Within rVV10, Fe2LaSi [R-3m] is found to have a net magnetic moment μ of 0.63 μB per atom.
Within HSE06, Ga2Al3P5 [I-4m2] (at 3 GPa) (remark: without LO-TO splitting) is found to have a highest-frequency Γ mode without LO–TO splitting of 496 cm⁻¹.
AcLaLi4K2As4 [C2/m] was studied in PBEsol, where its unit-cell parameter a equals 18.80 Å, its lattice constant b equals 4.462 Å, its length of lattice vector c equals 7.734 Å, its ρ equals 4.333 g cm⁻³, its ⟨dNN⟩ equals 2.799 Å and its β (conventional cell) equals 114.3 °.
Within v2-sregTM, Pt5Fe4 [I4/mmm] is found to have a net magnetic moment μ of 1.54 μB per atom.
Within SevenNet-0 (machine-learned potential), GaHgCdCsSe4 [C2] is found to have a formation energy from the elements of -0.64 eV per atom.
Within HSE06, In2Rb [Imma] (remark: without LO-TO splitting) is found to have a highest-frequency Γ mode without LO–TO splitting of 114 cm⁻¹.
WLuO4 [P2/c] (at 15 GPa) was studied in PBEsol, where its minimum optical phonon frequency ω_min at the Γ point (imaginary modes negative) equals 105.6 cm⁻¹.
Within r²SCAN+SOC, Mg2AuRh [Fm-3m] (on the lattice of Mg2AuAg) is found to have a calculated band gap of 0.00 eV.
AuPdAgLa [Pmmm] was studied in PBEsol, where its ν_VRH equals 0.433, its polycrystalline longitudinal sound velocity equals 3.204 km/s, its transverse wave speed cT in a polycrystalline solid equals 1.103 km/s and its elastic-constant Debye temperature TD equals 136.9 K.
Within HISS, Ta2HfO4 [I41/amd] is found to have a volume of 10.9 Å³/atom.
Ba2H2BrCl3 [Pm] was studied in r²SCAN, where its one-third of the trace of the high-frequency dielectric tensor equals 2.921 and its orientationally averaged refractive index in the long-wavelength limit equals 1.709.
AlAuO2 [Pna21] was studied in LDA (remark: doubtful: it includes the strain energy of another functional's geometry), where its formation energy from the elements equals -1.79 eV per atom.